Calculated properties

Ni$_{2}$Si (nickel silicide) in #62, vacancies created by randomly removing Si atoms, 3.1 per 100 lattice sites, or 9% of the Si sites; PBEsol; N(E$_{F}$) 0.36 states/(eV atom)
adlayer of dmap on Al/Ni-terminated NiAl(110), 0.94 nm² cell, dmap: 1-dimethylamino-2-propoxide; RPBE//rev-vdW-DF2 (remark: not checked against measurements); mean energy of formation per adspecies at a surface density of 1.1 nm⁻², relative to CH$_{4}$, H$_{2}$O, NH$_{3}$ and H$_{2}$ gases 5.55 eV; mean energy of formation per adspecies at a surface density of 2.1 nm⁻², relative to CH$_{4}$, H$_{2}$O, NH$_{3}$ and H$_{2}$ gases 6.02 eV; mean energy of formation per adspecies at a surface density of 3.2 nm⁻², relative to CH$_{4}$, H$_{2}$O, NH$_{3}$ and H$_{2}$ gases 5.99 eV; mean energy of formation per adspecies at a surface density of 4.3 nm⁻², relative to CH$_{4}$, H$_{2}$O, NH$_{3}$ and H$_{2}$ gases 6.21 eV
Mo in #229, Ru impurity; PBEsol on r2SCAN geometries (remark: the same calculation in r2SCAN missed its lab check on differences between solutes); activation energy for vacancy-mediated diffusion at equilibrium, referenced to the most stable site 3.73 eV
amorphous mixed oxide of indium, gallium and zinc in the atomic proportions 3:1:2, In atom (bonded to 6 O at 2.10 to 2.25 Å), defect-free, quenched sample 1; r2SCAN (remark: such values missed their lab check, which had only other elements; a learned potential made the glass; the sign means little, as η is near 1); ¹¹⁵In NMR quadrupolar coupling parameter C_Q 147 MHz; electric field gradient asymmetry parameter 0.99
Pt(111) covered with two pseudomorphic monolayers of Ru; r2SCAN+rVV10 (remark: the added element's arrangement is assumed); d-band centre of top-layer Ru with respect to E$_{F}$ -1.55 eV
the gas-phase ion-pair formation e⁻ + InMeBr2 → InBr2⁻ + CH3⁺ + e⁻; PBE0-D3(BJ)//ωB97X-D3(BJ) (remark: not checked against measurements); thermochemical threshold at 0 K 9.28 eV
tetragonal Hf$_{0.5}$Zr$_{0.5}$O$_{2}$ in P42/nmc with Ga at 6.25% and Sc at 6.25% of the cation sites and O vacancies at 3.12% of the O sites for charge neutrality, stress-free, one quasi-random Hf14Zr14Ga2Sc2O62 cell; HSE06 (remark: not checked against measurements); shortest axis of the pseudocubic unit cell 5.068 Å; intermediate pseudocubic lattice parameter 5.086 Å; max(a$_{pc}$, b$_{pc}$, c$_{pc}$) 5.088 Å
SiH3Br adsorbed on Si-terminated TaSi2(10-12); RPBE//rev-vdW-DF2 (remark: the same calculation in rev-vdW-DF2 missed its lab check); energy of adsorption (negative = exothermic) 0.15 eV; ΔE$_{form}$ with SiH$_{4}$, HBr and H$_{2}$ gases as the energy reference -0.53 eV
e + Mn(OAc) → Mn+ + OAc- + e (ion-pair production, gas phase); B2GP-PLYP-D3(BJ)//ωB97X-D3(BJ) (remark: not checked against measurements); thermochemical threshold at 0 K 7.83 eV
gas-phase dissociation SnH2(NHMe2) → SnH(NHMe2) + H; CCSD(T)//ωB97X-D3(BJ) (remark: not checked against measurements); dissociation energy at 0 K 2.79 eV
otherwise H-covered Si(110), band of the Si-H stretch of SiH bonded to three Si (2 modes per cell) at the reacting site before the step SiH2Cl2(g) → SiH2Cl* + Cl* (at two bonded surface atoms (bare Si and bare Si)), 1.3 nm² cell; rev-vdW-DF2; intensity-weighted mean harmonic frequency 2069 cm-1
W(110) (clean surface), surface W atom (bonded to H and 10 W, and to B of the adsorbate; 0.1 Å above the adsorbate-free surface's top heavy atom; one of 2 alike) beside intact adsorbed B2H6, coverage 0.88 per nm²; r2SCAN ΔSCF on r2SCAN+rVV10 geometries (remark: its lab check passed, but had no case like this; partly dissociated, with a bond stretched by over 18%; at best metastable, as a reacted form is lower); tungsten 4f7/2 electron binding energy below the Fermi level after calibration against a single experimental peak 31.08 eV; binding energy offset of the tungsten 4f7/2 photoemission peak from the substrate's own peak -0.31 eV; initial-state contribution to the W 4f7/2 core-level shift relative to the substrate peak -0.23 eV; final-state contribution to the W 4f7/2 core-level shift relative to the substrate peak -0.08 eV
low quartz (SiO$_{2}$), B$_{\mathrm{i}}$ center, charge +2, spin 1/2, about C1 symmetry, nucleus: O with 1 B at 1.54 Å and 2 Si at 1.71 to 1.76 Å, 1.54 Å from the atom with the most spin; HSE06 (remark: this charge is never the stable one); principal component of A(¹⁷O) with the smallest absolute value -25.1 MHz; ¹⁷O A-tensor eigenvalue of intermediate magnitude -26.3 MHz; ¹⁷O principal hyperfine coupling constant (largest in magnitude) -43.9 MHz; core-polarisation term of the isotropic ¹⁷O HFCC 3.33 MHz
acid dissociation [Fe(C$_{2}$HO$_{4}$)(H$_{2}$O)$_{5}$]²⁺ ⇌ [Fe(C$_{2}$O$_{4}$)(H$_{2}$O)$_{4}$]⁺ + H$_{2}$O + H⁺ in water, ligand, in any protonation state: oxalate; ωB97M-V/C-PCM//B3LYP-D4 with no outer waters and a literature proton hydration energy (remark: the same calculation in ωB97M-V/SMD missed its lab check); pK_a at 25 °C -13.9
single W adatom on chlorinated monoclinic HfO2(-111), with 2.3 terminal Cl and 6.9 bridging Cl per nm², including any reaction with the surface; HSE06+D3(BJ)//r2SCAN+rVV10 (remark: the same calculation in r2SCAN+rVV10 missed its lab check; may include a change of the surface itself; it reacts with the surface, and a lower structure may well be missing); energy released on adsorbing a free atom from vacuum (positive if exothermic) 3.46 eV
ZB GaAs, Ge$_{\mathrm{i}}$ center, in the lowest form on its migration path; r2SCAN (remark: this method missed its lab check); triply degenerate eigenvalue of the elastic dipole tensor (q = +2, E$_{F}$ = E$_{v}$, > 0 for dilatation of the crystal) 10.6 eV
clean Si(001)-(2×1) with one Sb substituted at the closest like top-layer site that is not bonded to the reaction site, reaction AsH3(g) → AsH2* + H* (dissociative adsorption) at the two atoms of one dimer (bare Si and bare Si), 2.36 nm² cell; RPBE//r2SCAN+rVV10 (remark: not checked against measurements); adsorption energy before reaction, E(adsorbed) − E(separated) -0.36 eV; reaction energy from separated reactants to product -1.91 eV
wurtzite-type AlN with strontium substituted on 4.17% and titanium on 4.17% of the cation sites, stress-free, one quasi-random Al44Sr2Ti2N48 cell; LDA; c-axis longitudinal speed of sound under open-circuit conditions 10.07 km s⁻¹
adsorbed CH$_{3}$C(CH)(CH$_{3}$)NH$_{2}$ on Co(0001); RPBE//rev-vdW-DF2 (remark: the same calculation in rev-vdW-DF2 missed its lab check); ΔE$_{form}$ with CH$_{4}$, NH$_{3}$ and H$_{2}$ gases as the energy reference 4.42 eV
surface reaction AlH$_{2}$Br* → AlHBr* + H* on the Al-terminated γ-TiAl(110) surface; RPBE//rev-vdW-DF2; E$_{TS}$ − E(gas-phase reactant) -1.47 eV
zinc-blende AlAs in F-43m, Zn on Al's site; HSE06 (remark: a further charge may be stable; not checked against measurements); highest thermodynamically stable charge state 0.00 e; lowest thermodynamically stable charge state -1 e
amorphous phase of InGaZnO$_{4}$ (270 K/ps quench), In atom (bonded to 6 O; 3.58 Å from the defect) at an O vacancy holding one H (charge -1; as H on metal; the missing O was bonded to 1 In, 1 Ga and 1 Zn; nearest metals Zn at 1.6 Å, In at 2.0 Å, Ga at 2.5 Å, Zn at 3.1 Å and Zn at 3.5 Å); r2SCAN (remark: not checked against measurements; a learned potential made the glass; it may ionize in a larger cell; metals trap two of the electrons, and in HSE06 such forms are almost never as stable as charge +1; includes a lasting rearrangement of the glass; without the cell's charged background, about 0.2 eV higher per unit of positive charge; with the core hole its sign may differ); ΔE$_{B}$(In 1s, initial state) with respect to the pristine-film In average 0.35 eV; change in the atom's initial-state In 1s binding energy on introducing the defect 0.32 eV
non-crystalline SiO$_{2}$ with 1 mol of OH per 6 mol of Si (simulation cell Si$_{36}$O$_{75}$H$_{6}$), reaction Si-O + NH3 → Si-NH2 + H-O of one molecule with one Si-O bond, at one 1.64 Å bond picked for a low transition state, with the attacked Si bonded to 4 O, and the leaving O to 2 Si at an angle of 120° to the bond; rev-vdW-DF2 on r2SCAN+rVV10 geometries (remark: not checked against measurements; the glass is a bond-switching model); ΔE(free molecule + empty glass → pre-reaction complex) -0.55 eV
Si-Si bond oxidation by H$_{2}$O$_{2}$ in water (silicon cluster model Si(OH)$_{2}$F-SiH$_{3}$), 3 further explicit waters, etchant at 1 mol/L, multistep oxidation; LC-ωPBE-D3(BJ)/SMD//B3LYP-D4 (remark: this method missed its lab check); ΔG of the reactant complex vs. separated reactants (25 °C) 17.5 kJ mol⁻¹; G(adduct intermediate) − G(separated reactants) at 25 °C 53.8 kJ mol⁻¹; free energy of the second transition state (Si–O bond forming, Si–Si and O–O bonds breaking, hydrogen transfer) with respect to the isolated reactants at 25 °C 102.1 kJ mol⁻¹; relative free energy of the product complex (PC) at 25 °C, with the sum of the isolated reactants set to zero -523.7 kJ mol⁻¹